Relaxed structures from a DFT study of an ordered monolayer of the sulfonic acid C8H18O3S (R-SO3H → RSO3* + H*, R = octyl, H* on a surface anion) on bare rutile TiO2(110)

They can include metastable forms, forms that only their symmetry keeps from distorting, and reference structures, such as a clean host or a free molecule. Many lattices were held, and may come from another functional. Learned potentials proposed many of the starting structures, and made any amorphous part.

A slab (16 C, 40 H, 32 O, 2 S and 12 Ti atoms), relaxed in rev-vdW-DF2 with the first 18 atoms held:
102
Lattice="4.7614 3.4867 0 -3.8299 5.23 0 0 0 42" pbc="T T F"
H -3.136 5.734 1
H -0.756 7.477 1
H -0.01 4.998 1.433
H 2.371 6.741 1.433
O -1.346 6.812 1.391
O 1.035 8.555 1.391
O -1.915 2.615 2.001
O 0.466 4.358 2.001
Ti 0 0 3.27
Ti 2.381 1.743 3.27
O 0.441 1.895 3.27
Ti -0.725 3.487 3.27
O 2.821 3.639 3.27
O -1.89 5.078 3.27
Ti 1.656 5.23 3.27
O 0.491 6.821 3.27
O -1.915 2.615 4.538
O 0.466 4.358 4.538
O -3.817 5.218 5.314
O -1.424 6.972 5.313
O 0.032 2.448 6.541
O -1.46 4.506 6.541
Ti -2.606 6.104 6.534
Ti -1.9 2.613 6.558
O 2.428 4.204 6.562
Ti 0.482 4.347 6.649
O 0.917 6.247 6.564
Ti -0.222 7.849 6.559
O -3.796 5.213 7.883
O -1.456 6.967 7.869
O -1.887 2.653 8.531
O 0.467 4.332 8.544
Ti 2.353 1.76 9.788
O 2.837 3.656 9.776
O 0.474 6.8 9.823
Ti 0.947 8.674 9.812
O 0.433 1.873 9.909
Ti -0.719 3.471 9.899
O -1.883 5.096 9.933
Ti 1.752 5.266 9.851
O -1.919 2.639 11.073
O 0.509 4.364 11.129
O 2.446 1.966 11.847
H 0.356 4.921 11.949
O 0.699 8.511 11.916
H -1.837 3.502 12.521
S -0.142 7.495 12.636
O 0.587 6.271 12.956
O -1.578 4.107 13.298
H 2.702 3.957 13.929
O 0.165 2.496 14.001
C 3.151 2.982 14.173
H 2.34 2.305 14.49
S -0.968 3.257 14.478
H 0.241 0.351 14.839
H 0.399 5.087 15.02
O 2.744 6.004 15.156
H 0.996 7.343 15.214
C 0.461 8.302 15.185
C -0.423 4.574 15.544
H -1.279 5.262 15.647
C 3.818 3.417 16.603
H 3.202 4.329 16.587
H 0.824 3.269 16.739
C 0.006 3.997 16.891
H 3.178 2.6 16.993
H 0.907 0.918 17.111
H -0.838 3.442 17.339
H 1.339 5.617 17.413
C -3.581 5.367 17.542
H -2.975 4.441 17.581
C 0.469 5.093 17.849
H -0.333 5.849 17.953
H -0.715 1.493 18.925
C -0.136 0.55 18.963
H 1.617 3.781 19.129
C 0.826 4.549 19.23
H 1.759 1.478 19.446
H 3.945 3.277 19.396
H -0.055 4.028 19.658
H 2.171 6.152 19.763
H -2.192 5.012 19.939
C -2.761 5.961 19.888
C 1.291 5.635 20.196
H 0.501 6.405 20.289
H 0.142 2.129 21.247
C 0.693 1.172 21.303
H 2.437 4.333 21.48
C 1.652 5.104 21.581
H -0.013 0.437 21.733
H 2.619 2.053 21.824
H 0.775 4.589 22.021
H -1.772 3.234 22.081
C -1.933 6.555 22.23
H -1.403 5.597 22.355
C 2.135 6.19 22.541
H 1.338 6.948 22.667
H 1.598 1.678 23.231
H 3.366 4.91 23.807
C 2.546 5.641 23.906
H 1.702 5.128 24.395
H -1.873 2.954 24.581

A slab (16 C, 40 H, 32 O, 2 S and 12 Ti atoms), relaxed in rev-vdW-DF2 with the first 18 atoms held:
102
Lattice="-6.2106 3.4867 0 -4.7614 -3.4867 0 0 0 42" pbc="T T F"
H -10.278 0.504 1
H -7.898 2.247 1
H -7.152 -0.232 1.433
H -4.771 1.511 1.433
O -8.488 1.582 1.391
O -6.107 3.325 1.391
O -6.676 -0.872 2.001
O -4.296 0.872 2.001
Ti -2.381 -1.743 3.27
O -4.321 -1.591 3.27
O -9.032 -0.152 3.27
Ti -5.486 0 3.27
Ti 0 0 3.27
O -1.94 0.152 3.27
O -6.651 1.591 3.27
Ti -3.105 1.743 3.27
O -6.676 -0.872 4.538
O -4.296 0.872 4.538
O -8.571 1.741 5.315
O -6.192 3.475 5.316
Ti -9.76 0.868 6.529
Ti -7.376 2.604 6.547
O -4.725 -1.039 6.554
Ti -6.666 -0.883 6.557
O -8.602 -0.725 6.554
O -2.333 0.711 6.557
O -6.226 1.018 6.559
Ti -4.279 0.862 6.683
O -10.95 0.002 7.876
O -8.573 1.723 7.877
O -6.68 -0.866 8.539
O -4.284 0.861 8.553
Ti -2.383 -1.718 9.784
Ti -10.945 -0.01 9.775
O -1.947 0.151 9.802
O -6.621 1.603 9.848
Ti -7.806 -1.714 9.939
O -4.29 -1.591 9.9
O -9.039 -0.145 9.927
Ti -5.532 -0.046 9.867
O -6.658 -0.875 11.068
O -4.287 0.861 11.172
O -0.239 -0.025 11.894
O -8.382 1.894 11.89
H -4.738 1.184 11.992
S -7.212 2.426 12.651
O -6.285 1.347 13.066
H -6.897 0.021 13.627
H -2.206 0.586 13.747
O -7.251 -0.829 14.078
C -1.691 -0.315 14.103
H -2.431 -1.056 14.438
H -4.911 -2.554 14.968
H -6.012 2.709 15.043
C -0.616 -0.048 15.162
S -7.811 -0.559 15.527
O -8.622 0.636 15.529
O -3.673 1.688 15.934
H -5.915 0.703 16.093
H -5.627 -1.043 16.263
C -6.335 -0.234 16.493
C -1.123 -0.144 16.609
H -1.568 -1.141 16.762
H -1.944 0.566 16.787
H -4.257 -2.439 17.406
H -5.415 2.811 17.443
C -4.754 -3.407 17.611
C -6.624 -0.147 17.992
H -7.358 0.653 18.189
H -7.088 -1.091 18.331
H -4.588 -0.661 18.526
H -4.89 1.07 18.455
C -5.333 0.113 18.783
C -0.427 0.037 19.075
H -5.963 -2.685 19.267
H -7.121 2.552 19.298
H -3.517 -2.272 19.77
H -9.45 -0.521 19.818
C -10.216 0.252 20.018
C -5.542 0.13 20.299
H -5.993 -0.829 20.617
H -6.279 0.91 20.564
H -3.502 -0.405 20.797
H -3.795 1.328 20.759
C -4.242 0.367 21.077
C -10.575 0.239 21.503
H -5.132 -2.48 21.702
H -6.287 2.76 21.759
H -8.595 -0.302 22.237
H -8.886 1.443 22.169
C -9.358 0.474 22.397
C -4.419 0.373 22.597
H -4.84 -0.597 22.925
H -5.169 1.136 22.879
H -7.44 -1.895 23.021
H -2.379 -0.141 23.117
C -3.121 0.639 23.365
H -9.622 0.473 23.468
C -3.328 0.689 24.878
H -4.036 1.489 25.152
H -3.741 -0.262 25.252
H -2.384 0.878 25.412

A slab (16 C, 40 H, 32 O, 2 S and 12 Ti atoms), relaxed in rev-vdW-DF2 with the first 18 atoms held:
102
Lattice="4.7614 3.4867 0 -3.8299 5.23 0 0 0 42" pbc="T T F"
H -3.136 5.734 1
H -0.756 7.477 1
H -0.01 4.998 1.433
H 2.371 6.741 1.433
O -1.346 6.812 1.391
O 1.035 8.555 1.391
O -1.915 2.615 2.001
O 0.466 4.358 2.001
Ti 0 0 3.27
Ti 2.381 1.743 3.27
O 0.441 1.895 3.27
Ti -0.725 3.487 3.27
O 2.821 3.639 3.27
O -1.89 5.078 3.27
Ti 1.656 5.23 3.27
O 0.491 6.821 3.27
O -1.915 2.615 4.538
O 0.466 4.358 4.538
O -3.8 5.22 5.311
O -1.43 6.953 5.31
O 2.417 4.188 6.533
Ti -2.614 6.09 6.544
Ti -0.233 7.834 6.529
O 0.051 2.454 6.555
Ti 0.484 4.348 6.553
O -1.458 4.5 6.581
O 0.922 6.243 6.561
Ti -1.897 2.594 6.682
O -1.421 6.975 7.868
O 0.927 8.712 7.864
O 0.515 4.357 8.543
O 2.868 6.042 8.56
O 0.464 1.883 9.815
Ti -0.648 3.496 9.822
O -1.874 5.045 9.767
Ti -3.81 5.227 9.775
Ti -1.403 6.94 9.778
O 2.851 3.609 9.937
O 0.519 6.817 9.896
Ti 1.624 5.159 9.971
O 0.448 4.332 11.076
O -1.888 2.632 11.183
O -1.552 6.753 11.831
O -3.605 5.339 11.863
H -2.171 3.099 12.001
S -2.496 5.943 12.671
H 0.11 2.595 12.956
O -1.784 4.889 13.399
H -0.058 5.157 13.555
C 0.578 1.942 13.711
O 0.832 5.356 13.987
H 1.428 2.48 14.157
H 3.772 4.058 14.334
C -0.427 1.43 14.74
H -1.168 2.234 14.868
O -0.552 7.023 15.191
S 0.543 6.098 15.368
O 1.812 6.605 15.826
H -0.884 4.345 16.01
H -3.021 5.413 16.019
C 0.166 1.073 16.108
H 0.844 4.039 16.423
H 0.821 1.895 16.456
C 0.028 4.779 16.452
H 3.139 3.541 16.744
C 3.828 4.307 17.143
H 3.231 5.228 17.269
H -0.988 6.09 17.838
C -0.21 5.306 17.865
H 0.716 5.779 18.242
H -1.572 3.727 18.431
H 1.084 8.139 18.392
C 4.332 3.844 18.508
H 0.125 3.387 18.809
C -0.64 4.186 18.812
H 0.273 1.106 18.927
H 2.496 2.856 19.08
C 3.186 3.617 19.497
H 2.592 4.548 19.583
C -0.86 4.681 20.239
H -1.585 5.517 20.224
H 0.086 5.101 20.635
H -2.3 3.164 20.756
H 0.388 7.471 20.801
C 3.634 3.175 20.889
H -0.642 2.763 21.221
C -1.372 3.594 21.18
H 4.327 3.931 21.304
H 1.775 2.194 21.469
C 2.468 2.962 21.853
H 1.891 3.892 21.988
H -2.315 4.987 22.538
C -1.657 4.098 22.594
H 2.812 2.632 22.847
H 1.522 6.175 22.998
H -0.715 4.446 23.062
C 2.446 6.537 23.491
H 3.11 5.657 23.578
H 1.414 7.929 24.81
C 2.104 7.072 24.88
H -1.752 3.932 25.404
H 1.625 6.305 25.508

A slab (16 C, 42 H, 45 O, 2 S and 18 Ti atoms), relaxed in rev-vdW-DF2 with the first 27 atoms held:
123
Lattice="-8.5913 1.7433 0 1.4492 -6.9734 0 0 0 42" pbc="T T F"
H -6.449 -4.726 1
H -4.068 -2.983 1
H -1.687 -1.239 1
H -3.322 -5.462 1.433
H -0.941 -3.719 1.433
O -4.658 -3.648 1.391
O -2.277 -1.905 1.391
H -7.152 -0.232 1.433
O -8.488 1.582 1.391
O -0.466 -4.358 2.001
O -6.676 -0.872 2.001
O -4.296 0.872 2.001
O -5.202 -5.382 3.27
Ti -1.656 -5.23 3.27
O -2.821 -3.639 3.27
Ti -4.761 -3.487 3.27
Ti 0.725 -3.487 3.27
O -6.701 -3.335 3.27
O -0.441 -1.895 3.27
Ti -2.381 -1.743 3.27
O -4.321 -1.591 3.27
Ti -5.486 0 3.27
Ti 0 0 3.27
O -1.94 0.152 3.27
O -0.466 -4.358 4.538
O -6.676 -0.872 4.538
O -4.296 0.872 4.538
O -4.736 -3.49 5.301
O -2.361 -1.749 5.32
O -8.575 1.727 5.304
O -0.89 -6.256 6.549
Ti -5.927 -4.37 6.462
O -7.107 -2.777 6.548
O -4.723 -1.032 6.546
Ti -2.832 -6.096 6.566
Ti -0.455 -4.371 6.628
O -2.395 -4.218 6.552
Ti -3.531 -2.588 6.601
O -0.007 -2.471 6.555
Ti -6.671 -0.892 6.571
Ti -1.198 -0.902 6.596
O -6.221 1.016 6.556
O -4.745 -3.5 7.849
O -7.135 -5.227 7.864
O -2.355 -1.753 7.89
O -6.673 -0.891 8.527
O -4.248 0.858 8.533
O -0.477 -4.351 8.564
Ti -7.127 -5.225 9.743
Ti -4.747 -3.484 9.735
Ti -5.455 -0.028 9.663
O -5.193 -5.4 9.806
O -6.69 -3.315 9.78
O -4.303 -1.602 9.846
O -2.823 -3.655 9.884
O -0.411 -1.877 9.903
O -1.93 0.138 9.922
Ti -1.597 -5.195 9.96
Ti 0.697 -3.537 9.957
Ti -2.349 -1.757 10.021
O -0.447 -4.364 11.114
O -6.626 -0.866 11.112
O -4.328 0.846 11.115
O -4.928 -3.586 11.834
H -3.421 -5.801 11.883
O -6.973 -4.963 11.895
O -2.375 -1.827 11.903
H -6.79 -0.302 11.913
S -5.698 -4.615 12.593
O -6.329 1.161 12.864
H -0.579 -6.455 13.235
S -2.179 -1.813 13.442
H -3.711 -0.056 13.44
H -5.734 -1.868 13.643
O -0.774 -1.987 13.748
H -7.463 -2.288 13.763
C -2.684 -0.142 13.828
O -3.115 -2.734 14.051
C -6.067 -3.919 14.185
C -6.471 -2.45 14.221
H -6.819 -4.604 14.613
H -5.115 -4.062 14.721
H -0.893 -4.683 14.994
H -2.575 -5.162 15.144
H -5.926 0.075 15.309
C -2.628 0.166 15.322
H -7.666 -0.212 15.41
C -1.57 -5.347 15.566
C -6.462 -1.986 15.685
H -1.612 -0.03 15.714
C -6.699 -0.488 15.867
H -3.31 -0.512 15.866
H -5.485 -2.256 16.132
H -7.225 -2.55 16.255
H -1.151 -2.851 16.63
H -2.863 -3.237 16.753
H -4.769 -4.952 16.989
C -1.554 -4.933 17.038
H -6.5 -5.307 17.106
C -1.879 -3.448 17.214
C -6.678 -0.068 17.337
C -5.514 -5.554 17.548
H -0.56 -5.15 17.478
H -2.279 -5.547 17.608
H -5.695 -0.319 17.783
H -7.426 -0.662 17.899
H -1.449 -0.9 18.209
H -3.172 -1.275 18.285
H -5.14 -3.003 18.671
C -1.884 -2.967 18.664
H -6.859 -3.429 18.832
C -2.203 -1.474 18.781
C -5.503 -5.129 19.016
H -0.9 -3.17 19.131
C -5.848 -3.653 19.214
H -2.625 -3.548 19.248
H -4.506 -5.343 19.447
H -7.667 1.216 19.579
C -2.254 -0.966 20.22
H -5.82 -3.366 20.277
H -2.476 0.113 20.26
H -1.293 -1.13 20.735
H -3.033 -1.492 20.797

A slab (16 C, 42 H, 45 O, 2 S and 18 Ti atoms), relaxed in rev-vdW-DF2 with the first 27 atoms held:
123
Lattice="7.142 5.2301 0 -3.8299 5.23 0 0 0 42" pbc="T T F"
H -3.136 5.734 1
H -0.756 7.477 1
H 1.625 9.221 1
H -0.01 4.998 1.433
H 2.371 6.741 1.433
O -1.346 6.812 1.391
H 4.751 8.485 1.433
O 1.035 8.555 1.391
O 3.415 10.299 1.391
O -1.915 2.615 2.001
O 0.466 4.358 2.001
O 2.846 6.102 2.001
Ti 0 0 3.27
Ti 2.381 1.743 3.27
O 0.441 1.895 3.27
Ti -0.725 3.487 3.27
Ti 4.761 3.487 3.27
O 2.821 3.639 3.27
O -1.89 5.078 3.27
Ti 1.656 5.23 3.27
O 5.202 5.382 3.27
O 0.491 6.821 3.27
Ti 4.037 6.973 3.27
O 2.871 8.565 3.27
O -1.915 2.615 4.538
O 0.466 4.358 4.538
O 2.846 6.102 4.538
O -3.813 5.226 5.321
O -1.439 6.962 5.303
O 0.957 8.717 5.304
O 2.42 4.202 6.549
Ti -0.245 7.837 6.47
O 3.302 7.992 6.549
O 0.034 2.458 6.554
Ti -1.904 2.611 6.627
Ti 0.473 4.348 6.57
O -1.462 4.503 6.552
O 4.8 5.948 6.552
Ti -2.651 6.075 6.596
Ti 2.865 6.101 6.572
O 0.92 6.249 6.553
Ti 2.162 9.601 6.59
O -1.433 6.968 7.848
O -3.816 5.22 7.894
O 0.955 8.712 7.859
O 0.45 4.341 8.525
O 2.885 6.128 8.53
O -1.917 2.62 8.568
Ti 2.378 1.747 9.739
Ti 4.762 3.487 9.745
O 2.824 3.655 9.731
Ti 1.681 5.211 9.652
O 0.5 6.818 9.818
O 0.457 1.903 9.87
O -1.864 5.096 9.882
O 5.203 5.374 9.91
O 2.861 8.562 9.917
Ti -0.757 3.449 9.96
Ti -3.813 5.218 9.992
Ti 4.099 7.008 9.964
O -1.904 2.623 11.115
O 0.525 4.371 11.103
O 2.822 6.066 11.115
O 2.487 1.967 11.848
O 4.484 3.401 11.881
H 0.388 4.971 11.888
O -3.754 5.258 11.878
H 2.312 6.418 11.889
S -0.09 7.542 12.581
O 0.754 6.358 12.823
H 5.065 5.755 13.153
S 3.384 10.145 13.388
H -0.3 2.508 13.581
H 3.072 4.943 13.594
O 3.09 8.734 13.561
H 1.556 4.134 14.02
O -2.543 5.423 13.988
C 5.809 5.865 13.958
H 5.168 7.88 14.101
C 3.323 2.887 14.203
C -1.041 2.097 14.29
C 2.617 4.231 14.301
H 2.743 2.051 14.634
H 0.485 8.151 14.686
H 5.449 5.315 14.844
H 2.797 6.842 15.123
H -0.264 4.466 15.502
C -0.612 2.338 15.744
C 2.761 4.765 15.731
H 1.231 6.29 15.729
H 0.443 2.039 15.899
H -1.902 4.041 15.946
C 2.32 6.217 15.901
H 3.824 4.687 16.032
C -0.848 3.791 16.157
H -1.215 1.684 16.405
H 2.207 4.112 16.431
H 2.749 8.849 16.682
H -0.401 6.256 17.315
C 2.67 6.773 17.282
H 1.18 8.342 17.336
H 3.762 6.674 17.441
C 2.274 8.236 17.475
C -0.557 4.119 17.621
H -2.028 5.699 17.711
H 0.514 3.965 17.853
C -0.96 5.555 17.966
H 2.19 6.155 18.066
H -1.112 3.415 18.274
H 6.559 5.663 18.28
C 2.663 8.788 18.847
C 6.092 5.019 19.044
H 4.999 5.145 18.961
H 3.756 8.681 18.979
H 3.252 2.866 19.089
C -0.735 5.945 19.426
H 1.612 2.314 19.502
H 2.197 8.164 19.633
C 2.683 2.159 19.717
H 0.33 5.799 19.685
H 6.399 5.398 20.032
H -1.305 5.256 20.078
H 2.857 2.431 20.769

A slab (16 C, 42 H, 45 O, 2 S and 18 Ti atoms), relaxed in rev-vdW-DF2 with the first 27 atoms held:
123
Lattice="-8.5913 1.7433 0 1.4492 -6.9734 0 0 0 42" pbc="T T F"
H -6.449 -4.726 1
H -4.068 -2.983 1
H -1.687 -1.239 1
H -3.322 -5.462 1.433
H -0.941 -3.719 1.433
O -4.658 -3.648 1.391
O -2.277 -1.905 1.391
H -7.152 -0.232 1.433
O -8.488 1.582 1.391
O -0.466 -4.358 2.001
O -6.676 -0.872 2.001
O -4.296 0.872 2.001
O -5.202 -5.382 3.27
Ti -1.656 -5.23 3.27
O -2.821 -3.639 3.27
Ti -4.761 -3.487 3.27
Ti 0.725 -3.487 3.27
O -6.701 -3.335 3.27
O -0.441 -1.895 3.27
Ti -2.381 -1.743 3.27
O -4.321 -1.591 3.27
Ti -5.486 0 3.27
Ti 0 0 3.27
O -1.94 0.152 3.27
O -0.466 -4.358 4.538
O -6.676 -0.872 4.538
O -4.296 0.872 4.538
O -4.735 -3.492 5.302
O -2.359 -1.751 5.32
O -8.574 1.725 5.304
O -0.889 -6.257 6.547
Ti -5.922 -4.37 6.468
O -7.107 -2.779 6.545
O -4.722 -1.033 6.544
Ti -2.827 -6.097 6.566
Ti -0.451 -4.371 6.627
O -2.394 -4.22 6.554
Ti -3.527 -2.59 6.6
O -0.006 -2.472 6.557
Ti -6.667 -0.893 6.568
Ti -1.193 -0.901 6.593
O -6.22 1.014 6.558
O -7.135 -5.227 7.863
O -4.747 -3.498 7.851
O -2.358 -1.754 7.89
O -6.668 -0.9 8.525
O -4.242 0.853 8.534
O -0.473 -4.357 8.563
Ti -4.748 -3.488 9.742
Ti -5.456 -0.029 9.661
Ti -8.575 1.739 9.746
O -5.187 -5.402 9.793
O -6.689 -3.32 9.791
O -2.823 -3.659 9.884
Ti 0.697 -3.542 9.949
O -0.412 -1.883 9.892
O -4.303 -1.606 9.854
O -1.926 0.136 9.921
Ti -1.597 -5.201 9.96
Ti -2.351 -1.761 10.015
O -0.448 -4.364 11.111
O -6.631 -0.855 11.108
O -4.327 0.842 11.116
O -4.929 -3.611 11.847
H -3.4 -5.813 11.899
O -6.95 -5.018 11.881
O -2.359 -1.826 11.9
H -6.803 -0.289 11.904
S -5.697 -4.644 12.605
O -6.314 1.152 12.915
H -0.747 -6.455 13.209
H -6.359 -1.917 13.397
S -2.17 -1.815 13.439
H 0.701 -4.541 13.515
H -3.82 -0.172 13.518
O -0.758 -1.909 13.753
C -2.767 -0.18 13.844
O -3.049 -2.798 14.036
C -6.932 -2.616 14.03
C -6.145 -3.916 14.155
H -5.167 -3.768 14.643
H -6.699 -4.717 14.676
H -1.273 -4.691 14.979
H -2.839 -5.421 15.284
H -7.95 -1.207 15.28
H -5.515 -0.606 15.309
C -2.64 0.146 15.329
C -7.174 -1.978 15.404
C -1.781 -5.442 15.61
H -1.577 0.119 15.632
H -3.157 -0.624 15.927
C -5.917 -1.358 16.016
H -7.583 -2.734 16.1
H -5.129 -2.126 16.124
H -4.87 -5.642 16.632
H -1.488 -2.92 16.611
H -7.887 0.529 16.833
H -3.142 -3.419 16.956
C -1.685 -5.016 17.075
C -2.093 -3.558 17.284
C -6.889 0.653 17.298
H -0.646 -5.153 17.433
C -6.166 -0.693 17.373
H -2.31 -5.679 17.704
H -5.198 -0.532 17.884
H -5.583 -3.595 17.999
H -6.739 -1.382 18.023
H -7.212 -4.3 18.139
H -1.608 -0.997 18.202
H -3.297 -1.406 18.504
C -6.212 -4.27 18.604
C -1.936 -3.065 18.722
C -7.044 1.308 18.672
C -2.269 -1.58 18.871
H -0.895 -3.243 19.06
H -4.601 -5.604 19.153
H -7.657 0.654 19.319
H -2.583 -3.66 19.396
H -6.323 -3.82 19.603
C -2.142 -1.059 20.301
H -2.376 0.016 20.361
H -1.12 -1.201 20.687
H -2.83 -1.591 20.978

A slab (8 C, 22 H, 29 O, 1 S and 12 Ti atoms), relaxed in rev-vdW-DF2 with the first 18 atoms held:
72
Lattice="4.7614 3.4867 0 -3.8299 5.23 0 0 0 42" pbc="T T F"
H -3.136 5.734 1
H -0.756 7.477 1
H -0.01 4.998 1.433
H 2.371 6.741 1.433
O -1.346 6.812 1.391
O 1.035 8.555 1.391
O -1.915 2.615 2.001
O 0.466 4.358 2.001
Ti 0 0 3.27
Ti 2.381 1.743 3.27
O 0.441 1.895 3.27
Ti -0.725 3.487 3.27
O 2.821 3.639 3.27
O -1.89 5.078 3.27
Ti 1.656 5.23 3.27
O 0.491 6.821 3.27
O -1.915 2.615 4.538
O 0.466 4.358 4.538
O -3.816 5.218 5.312
O -1.425 6.972 5.312
O 0.041 2.455 6.544
Ti -2.617 6.099 6.53
Ti -0.237 7.841 6.544
O 2.417 4.195 6.567
Ti 0.477 4.347 6.555
O -1.458 4.509 6.55
O 0.912 6.244 6.572
Ti -1.9 2.612 6.686
O -3.8 5.232 7.86
O -1.445 6.959 7.876
O 0.45 4.324 8.545
O -1.893 2.637 8.562
Ti 2.388 1.761 9.788
O 2.836 3.642 9.79
Ti -3.803 5.221 9.767
Ti 1.601 5.193 9.826
O 0.51 6.815 9.797
O 0.462 1.882 9.913
O -1.881 5.082 9.932
Ti -0.663 3.523 9.977
O 0.501 4.371 11.077
O 2.843 6.054 11.191
O 0.785 8.592 11.814
O 2.597 1.922 11.897
H 3.067 5.509 11.98
S 3.511 2.818 12.675
H 0.72 6.052 13.294
O 2.823 3.899 13.362
H -2.299 4.359 13.478
C 0.526 6.99 13.842
C -2.942 4.144 14.349
H -0.204 6.788 14.645
H -0.232 3.857 14.676
H -3.162 5.115 14.828
H 2.63 5.698 14.879
C -2.199 3.222 15.318
C -0.786 3.721 15.626
H 1.948 3.49 15.935
H 0.069 1.783 16.022
H -0.836 4.719 16.103
H 1.989 6.603 16.258
C -0.003 2.767 16.527
C 1.402 3.262 16.87
H -1.539 6.543 17.132
H 0.346 8.262 17.157
H 1.328 4.219 17.422
H -0.571 2.588 17.46
C 2.207 2.26 17.698
C 3.602 2.767 18.061
H 1.649 2.01 18.619
H 0.35 7.244 18.619
H 3.542 3.674 18.685

A slab (8 C, 22 H, 29 O, 1 S and 12 Ti atoms), relaxed in rev-vdW-DF2 with the first 18 atoms held:
72
Lattice="-6.2106 3.4867 0 -4.7614 -3.4867 0 0 0 42" pbc="T T F"
H -10.278 0.504 1
H -7.898 2.247 1
H -7.152 -0.232 1.433
H -4.771 1.511 1.433
O -8.488 1.582 1.391
O -6.107 3.325 1.391
O -6.676 -0.872 2.001
O -4.296 0.872 2.001
Ti -2.381 -1.743 3.27
O -4.321 -1.591 3.27
O -9.032 -0.152 3.27
Ti -5.486 0 3.27
Ti 0 0 3.27
O -1.94 0.152 3.27
O -6.651 1.591 3.27
Ti -3.105 1.743 3.27
O -6.676 -0.872 4.538
O -4.296 0.872 4.538
O -10.955 -0.006 5.313
O -8.565 1.734 5.313
Ti -9.758 0.868 6.532
Ti -7.378 2.607 6.546
O -4.717 -1.032 6.552
O -8.607 -0.731 6.561
O -2.34 0.707 6.558
Ti -4.277 0.861 6.553
O -6.216 1.023 6.563
Ti -6.662 -0.877 6.687
O -10.941 -0.008 7.868
O -8.583 1.741 7.874
O -4.287 0.851 8.546
O -6.67 -0.866 8.56
Ti -4.757 -3.463 9.772
O -1.911 0.171 9.807
O -6.644 1.57 9.82
Ti -8.56 1.724 9.79
O -4.305 -1.61 9.903
O -9.006 -0.135 9.908
Ti -5.435 0.036 9.919
Ti -3.161 1.693 9.885
O -4.287 0.866 11.076
O -6.664 -0.9 11.197
O -6.322 3.327 11.848
O -2.187 -1.524 11.864
H -6.439 -1.435 11.993
S -1.26 -0.668 12.673
H -5.959 1.152 13.247
O -1.933 0.421 13.359
H -8.248 0.179 13.632
C -6.726 1.685 13.835
C -7.738 0.72 14.448
H -6.22 2.318 14.584
H -6.193 -0.743 14.832
H -8.513 1.281 15.001
H -3.642 1.586 14.959
C -7.042 -0.283 15.372
C -7.976 -1.397 15.845
H -1.636 0.657 16.139
H -3.825 -0.585 16.22
H -6.607 0.242 16.244
H -8.822 -0.961 16.412
C -2.5 1.051 16.708
C -3.397 -0.113 17.126
H -8.023 1.926 17.369
H -4.029 -2.815 17.485
H -6.844 -1.948 17.609
H -4.26 0.273 17.703
C -2.669 -1.174 17.953
C -3.576 -2.333 18.367
H -2.233 -0.701 18.852
H -9.235 0.383 18.928
H -4.403 -1.979 19.005

A slab (8 C, 22 H, 29 O, 1 S and 12 Ti atoms), relaxed in rev-vdW-DF2 with the first 18 atoms held:
72
Lattice="4.7614 3.4867 0 -3.8299 5.23 0 0 0 42" pbc="T T F"
H -3.136 5.734 1
H -0.756 7.477 1
H -0.01 4.998 1.433
H 2.371 6.741 1.433
O -1.346 6.812 1.391
O 1.035 8.555 1.391
O -1.915 2.615 2.001
O 0.466 4.358 2.001
Ti 0 0 3.27
Ti 2.381 1.743 3.27
O 0.441 1.895 3.27
Ti -0.725 3.487 3.27
O 2.821 3.639 3.27
O -1.89 5.078 3.27
Ti 1.656 5.23 3.27
O 0.491 6.821 3.27
O -1.915 2.615 4.538
O 0.466 4.358 4.538
O -3.821 5.22 5.312
O -1.426 6.971 5.313
O 0.039 2.457 6.549
O -1.473 4.5 6.547
Ti -2.623 6.097 6.53
Ti -0.242 7.841 6.545
Ti -1.898 2.607 6.553
O 2.418 4.199 6.572
O 0.926 6.257 6.569
Ti 0.469 4.357 6.686
O -3.812 5.242 7.871
O -1.439 6.944 7.864
O -1.87 2.627 8.545
O 0.432 4.37 8.561
Ti -0.015 0.04 9.783
O 2.8 3.629 9.774
Ti 1.711 5.282 9.827
O 0.509 6.826 9.807
Ti -1.421 6.954 9.773
O 0.467 1.9 9.906
O -1.899 5.083 9.94
Ti -0.779 3.452 9.97
O 2.832 6.076 11.075
O 0.514 4.356 11.192
O 4.49 3.443 11.833
O -1.235 7.07 11.862
H 0.96 3.935 11.962
S 3.445 2.774 12.676
H 0.852 6.101 13.161
O 2.617 3.713 13.412
H -2.35 4.552 13.464
C 0.569 6.972 13.776
C -2.949 4.191 14.317
H 2.817 5.788 14.576
H -0.128 6.647 14.566
H -0.209 4.121 14.66
H -3.24 5.077 14.91
C -2.112 3.224 15.159
C -0.758 3.803 15.567
H 0.266 1.915 15.695
H 1.997 3.737 15.906
H 2.085 6.413 16.063
H -0.906 4.712 16.182
C 0.098 2.801 16.339
C 1.451 3.352 16.787
H -1.401 6.664 16.82
H 4.253 3.18 17.023
H -0.465 2.437 17.22
C 2.312 2.303 17.494
H 1.295 4.217 17.462
C 3.691 2.82 17.901
H 1.775 1.923 18.383
H 0.462 7.266 18.388
H 3.607 3.665 18.604
